First-principles data

Compound; Space group; Case; Method; Remark; Result
gaseous NFBr2; -; name: dibromofluoroamine; binary-encounter-Bethe (BEB) theory on G0W0 levels//ωB97X-D3(BJ); not checked against measurements; "total electron-impact ionization cross section Q_ion(100 eV) 10.5 Å²; total electron-impact ionization cross section Q_ion(200 eV) 8.41 Å²; total electron-impact ionization cross section Q_ion(500 eV) 4.98 Å²; total electron-impact ionization cross section Q_ion(1000 eV) 3.03 Å²"
monoclinic hafnium oxide; P2₁/c, No. 14; Nb-on-Hf substitution paired with N in an interstitial position, charge -1, spin 1/2, about C1 symmetry, nucleus: Hf with 7 O at 2.03 to 2.27 Å, 3.95 Å from the atom with the most spin; HSE; "hardly checked against measurements for such a metal; this charge is never the stable one; the isotropic part lacks core polarization"; "smallest-magnitude principal value of the ¹⁷⁷Hf hyperfine tensor 5.38 MHz; principal component of A(¹⁷⁷Hf) with the second-largest magnitude 5.56 MHz; ¹⁷⁷Hf A-tensor eigenvalue of largest magnitude 6.18 MHz"
sphalerite-type Zn₀.₆₇Mg₀.₃₃O with Al occupying 4.17% of the cation sublattice and compensating vacancies occupying 2.08% of it; -; fully relaxed Zn₂₉Mg₁₆Al₂O₄₈ supercell, one special quasi-random structure; HSE06 on r2SCAN+rVV10 geometries; not checked against measurements; energy referenced to the wurtzite polymorph 40.2 meV per formula unit
gas-phase oxidative addition Rh(MeCp) + HBr → RhH(MeCp)Br; -; -; PW6B95-D3(BJ)//ωB97X-D3(BJ); the same calculation in ωB97M-V missed its lab check on transition metals' reaction enthalpies; enthalpy of reaction at 298 K -215.2 kJ/mol
zinc blende SiGe; -; Ga-on-Si substitution paired with H in an interstitial position, an ordered alloy, charge -1, spin 1/2, about Cs symmetry, nucleus: Ge with 4 Si at 2.39 to 2.40 Å, 5.81 Å from the atom with the most spin; HSE; "this charge is never the stable one; probably depends on the cell's size"; "net spin within the atom's Voronoi cell 0.010 electrons; s contribution to the site's PAW-sphere spin magnetisation 0.005 electrons; spin-up minus spin-down p occupation in the atom's PAW sphere 0.002 electrons"
inward diffusion of O at the Rh(111) surface; -; the most weakly bound atom of an adsorbed layer of 14.2 O atoms/nm² (8 per cell), with the others left on the surface, from its most stable site up to 2.15 Å deep to that 2.15 to 4.3 Å deep; r2SCAN+rVV10 on rescaled rev-vdW-DF2 geometries; "not checked against measurements; the slab may have a lower magnetic state"; Ea (overall, without ZPE) 1.79 eV
standard-density a-SiO₂ network prepared by the bond-switch technique; -; one Xe atom, at one cell's bottleneck, in a ring of 7 Si and 7 O atoms, centred 2.21 Å from the nearest atom of the undisturbed glass, closest contact Xe to O 2.74 Å; r2SCAN+rVV10; the glass is a bond-switching model; "length of the jump through the saddle point 5.7 Å; Δr_max of the glass atoms (initial to final state of the jump) 0.6 Å; activation energy for that single hop out of the shallower well (coarser computational settings) 1.47 eV; energy barrier for that single jump from its lower-energy side at coarser settings 2.65 eV"
rutile titanium dioxide; -; Os-on-Ti substitution, charge +3, spin 1/2, about D2h symmetry, nucleus: O with 3 Ti at 1.91 to 1.97 Å, 5.45 Å from the atom with the most spin, mean of 4 alike; HSE; -; "¹⁷O isotropic hyperfine coupling constant -1.91 MHz; axial component of the ¹⁷O hyperfine tensor, (A∥ − A_iso)/2 -0.14 MHz; quadrupolar coupling constant χ of oxygen-17 1.67 MHz; EFG asymmetry parameter η 0.76; net spin within the atom's Voronoi cell 0.001 electrons"
InP(110) (clean surface); -; "S atom (in F3S, which has no bond to the surface; bonded to 3 F) of reacted SF6 (split into F3S (with no bond to the surface), 2 × F (on In) and F (on P)), surface coverage 0.68 nm⁻²"; r2SCAN+rVV10; other products may be lower; "distance from S to its nearest bonded F neighbour 1.53 Å; distance from S to its farthest bonded F neighbor 1.58 Å; vertical distance above the highest heavy atom of the adsorbate-free surface 2.5 Å"
gas-phase conversion of Ga(C₂H₅)₂Cl to Ga(C₂H₅)Cl₂ via protonolysis by HCl with release of C₂H₆; -; -; transition-state theory with Eckart tunneling on CCSD(T)//ωB97X-D3(BJ); "the same calculation in ωB97M-V missed its lab check on rates; its basis overbinds saddles with such heavy atoms, so the barrier is probably too low"; "log10 of the high-pressure-limit rate constant (cm³ molecule⁻¹ s⁻¹) at 100 °C -18.7; log10 of the high-pressure-limit rate constant (cm³ molecule⁻¹ s⁻¹) at 200 °C -17.6; log10 of the high-pressure-limit rate constant (cm³ molecule⁻¹ s⁻¹) at 300 °C -16.8; log10 of the high-pressure-limit rate constant (cm³ molecule⁻¹ s⁻¹) at 400 °C -16.2"
hexagonal vanadium nitride; P6̄m2, No. 187; Pd-on-vanadium substitution; r²SCAN; not checked against measurements; heat of solution of palladium (references: bulk Pd and bulk V) 5.67 eV
tetragonal strontium titanate; -; vanadium-on-Ti substitution, charge 0, spin 1/2, about C1 symmetry, nucleus: O with 1 V at 1.94 Å, 1 Ti at 1.95 Å and 2 Sr at 2.64 to 2.67 Å, 1.94 Å from the atom with the most spin; r2SCAN on HSE06 geometries; some of the distortion may be the host's own; "quadrupolar coupling constant χ of oxygen-17 -2.02 MHz; net spin within the atom's Voronoi cell 0.019 electrons"
aqueous cleavage of the Si-O bond of Si(CH3)2-O in the ring Si(CH3)2O(SiH2O)3 (a cluster model of a low-k organosilicate) by acid hydrolysis with H3O⁺; -; with 3 extra explicit water molecules and 1 M etchant, via a direct route with no adduct, other than the lowest route identified; ωB97M-V/SMD//B3LYP-D4; "this method missed its lab check; probably too high, as the hydronium must stay beside the bond"; activation free energy at 25 °C (largest rise from the reactants or any earlier minimum) 102.7 kJ/mol
orthorhombic zirconium disilicide; Cmcm, No. 63; C49, cell axes c < a < b, shear loading in the (100)[001] system with the other stress components held at zero; r²SCAN; -; "elastic strain energy per atom at a shear strain of 1.4% 1.3 meV atom⁻¹; elastic strain energy per atom at a shear strain of 3.5% 7.9 meV atom⁻¹; elastic strain energy per atom at a shear strain of 7% 31.1 meV atom⁻¹; elastic strain energy per atom at a shear strain of 10.5% 68.1 meV atom⁻¹"
missing O atom near the interface of amorphous Al₂O₃ with amorphous SiO₂; -; 3.2 Å from interface 2 in a-Al₂O₃, coordinated by 3 Al; HSE; "one site in one model; a metastable level; not converged with the cell's size; an unsure charge correction; a lower structure may be missing; this method missed its lab check; includes rebonding"; "vertical charge transition level above the VBM of amorphous Al₂O₃ (charge +1 → +2) 1.32 eV; reorganization energy in the final charge state, q = +1 → +2 2.83 eV; ΔQ (+2/+1) 10.2 amu^½ Å"
tetragonal (P42/nmc) Hf0.5Zr0.5O2 with Mg on 6.25% of the cation sites and compensating vacancies on 3.12% of the O sites; -; clamped to the polar phase's (111) plane at -2% biaxial strain, in its own lowest orientation, one quasi-random Hf15Zr15Mg2O62 cell; LDA; "the same calculation in r2SCAN+rVV10 missed its lab check; the tetragonal cell is distorted, and is tetragonal only on average"; energy relative to the polar orthorhombic Pca2_1 film -26.8 meV per formula unit
an extra Ir atom in amorphous HfAl2O5; -; charge +1, mean over cells; DD-PBE0 on r2SCAN geometries; "not checked against measurements; a learned potential made the glass; may be too low, as a lower state was found; a lower path may be missing; an electronic state is unsure"; migration energy barrier to a distance of 10 Å, referenced to the lowest site 4.24 eV
Si vacancy with added H near the interface of nitrided SiO2 on 4H-SiC(11-20); -; 2.2 Å from interface 1, 4H-SiC side; r²SCAN; "one site in one model; this method missed its lab check"; "r(N-H) at charge -1 1.019 Å; N-H stretch harmonic vibrational frequency in the -1 charge state 3401 1/cm; N-H stretching-mode wavenumber including anharmonicity, charge state -1 3214 1/cm; harmonic N–deuterium stretch wavenumber, q = -1 2485 1/cm; anharmonic fundamental N–²H stretch wavenumber, charge state -1 2386 1/cm"
otherwise clean GaAs(001)-β2(2×4) surface; -; "reaction PH2* + H* → PH* + H2(g) (elimination from an adsorbed fragment; the group's H leaves with the other site's H) at a threefold atom at the trench's edge and the dimer atom that it bears (Ga-PH2 and As-H), surface cell area 2.55 nm²"; r2SCAN+rVV10; the path's product lies well above the lowest; difference in zero-point energy between the separated products and the reactant state (products minus reactant) -0.17 eV
the reaction Al(CH3CH(CH2)CH3)3(g) + Ru(dmbd)(CO)3(g) → RuAl(s) + dmbd(g) + 3 CH3C(CH2)CH3(g) + 3 CO(g) + 3/2 H2(g); -; dmbd: 2,3-dimethylbutadiene; rev-vdW-DF2; this method missed its lab check, putting depositions too far uphill; "electronic energy change of the reaction, ΔE 3.68 eV; reaction free energy at 200 °C with each gas at 1 bar -1.50 eV; reaction free energy at 300 °C with each gas at 1 bar -2.44 eV; reaction free energy at 400 °C with each gas at 1 bar -3.38 eV"
product complex of the vapor-phase ligand redistribution TaH(CH₃O)₄ + AlH₃ → TaH₂(CH₃O)₃ + AlH₂(CH₃O); -; 2S+1 = 1; ωB97M-V//ωB97X-D3(BJ); not checked against measurements; ΔH(298 K) relative to separated reactants -166.2 kJ/mol
GaN(0001), with three Cl for every four top Ga atoms; -; ligand transfer Cl* + H(Me2amd) → Me2amd* + HCl (Me2amd = N,N'-dimethylacetamidinate), which hands Me2amd to a top Ga atom (originally bonded to 3 N and 2 Cl), 1.05 nm² cell; rev-vdW-DF2//r2SCAN+rVV10; "not checked against measurements; includes a rearrangement after desorption; the polar slab has an unscreened field"; desorption energy of the volatile product -0.43 eV
tetragonal AlGaSb₂; P4̄m2, No. 115; Ni-on-Ga substitution, alloy with ordered site occupancies; DD-RSH-CAM; "a further charge may be stable; this method missed its lab check"; "highest stable charge q 0.00 e; lower limit of the stable charge states -1 e"
Si2N2O; Cmc21; interstitial As, in the lowest form on its migration path; GGA-PBEsol; "a rival form or path lies close; not checked against measurements"; "lowest of the three principal elastic dipole components, charge +1, Fermi level pinned to the VBM (positive = lattice dilation) -1.6 eV; intermediate principal value of the elastic dipole tensor (positive = expansive) for charge state +1, Fermi level at the VBM 3.9 eV; largest principal value of the elastic dipole tensor in charge state +1 with the Fermi level at the VBM (positive for lattice expansion) 8.9 eV"
Zn_i in amorphous Ru₇₂B₂₈; -; seeded in the largest open-volume sites and relaxed, site-averaged; PBEsol on r2SCAN geometries; "not checked against measurements; a learned potential made the glass; some hops end in hardly any well"; transition-state solution energy for the easiest hop, relative to bulk zinc 2.33 eV
(110) facet of MgF₂; -; reaction Mg* + F* + NH3(g) → Mg(NH2)* + HF(g) at a top Mg atom (originally bonded to 5 F), surface unit cell of 1.58 nm²; ωB97M-V//r2SCAN+rVV10; "not checked against measurements; a state may be metastable"; ΔE of ligand uptake 1.76 eV
amorphous In-Ga-Zn-O (In:Ga:Zn = 2:1:3); -; "O atom (of a hydroxyl; neighbours In at 2.16 Å (which has 6 O), In at 2.20 Å (6 O), In at 2.36 Å (6 O); H at 0.975 Å; 0.98 Å from the defect) at interstitial H (charge +1; as a hydroxyl; nearest metals In at 2.5 Å, Zn at 2.6 Å, In at 2.6 Å, Zn at 2.7 Å and Zn at 2.8 Å)"; LAK on r2SCAN geometries; "such values missed their lab check; a learned potential made the glass"; "¹⁷O C_Q -6.35 MHz; EFG asymmetry parameter η 0.56"
Ga dangling bond back-bonded to three N atoms near the interface of SiO₂ on the polar faces of Al₀.₂₅Ga₀.₇₅N; -; 0.6 Å into the Al0.25Ga0.75N from interface 1, the metal face, (0001), of Al0.25Ga0.75N against SiO2, total charge 0, reaction: among the atoms of Ga-Cl + H2O, a step that breaks Al-Cl and forms Al-O; r2SCAN+rVV10 + transition-state theory with a kT/h prefactor; "one path at one site in one model; a more direct path may be much lower; may include a change elsewhere in the stack; the reactants have a lower arrangement; not checked against measurements"; "common logarithm of the forward rate per second at 125 °C 8.0; common logarithm of the forward rate per second at 400 °C 10.2"
gas-phase dissociation ZrCl3(dmae)⁺ (rearranged) → ZrCl3⁺ + dmae; -; dmae: 2-dimethylaminoethoxo; ωB97M-V//ωB97X-D3(BJ); not checked against measurements; dissociation energy (T = 0 K) 5.07 eV
dimerized silicon (100)-(2×1) with one Si–H bond per dimer atom; -; reaction Si-H* + SiH2Me2 → Si-SiHMe2* + H2 (ligand exchange on a hydrogen-ended surface), 1.18 nm² surface cell; r2SCAN+rVV10; -; "change in the slab's outward dipole per supercell on going from the initial surface to the saddle point 0.54 e Å; outward dipole moment change Δμ per cell after the reaction step, relative to the surface before it, excluding any gas-phase product 0.19 e Å"
an extra Cr atom in hydrogenated amorphous silicon nitride (SiN:H) with 20% H; -; mean over cells' lowest sites; r2SCAN+rVV10 on r2SCAN geometries; "not checked against measurements; the glass is a bond-switching model; the guest binds to a flaw of the glass in some cells"; "ε(+2/+1) − Ev 1.47 eV; ε(+1/0) − Ev 1.51 eV"
magnesium aluminate spinel; -; Ag in an interstitial position; r²SCAN; -; "r_min(Ag–O), charge state q = +4 2.02 Å; r_min(Ag–O), charge state q = +3 2.08 Å; r_min(Ag–O), charge state q = +1 2.00 Å; r_min(Ag–O), charge state q = -1 2.17 Å"